Ba3Ga2N4 [Pnna], (111) surface, ending in Ba over Ga and N, from the bulk band edges / r²SCAN / valence band maximum below the vacuum level: 2.14 eV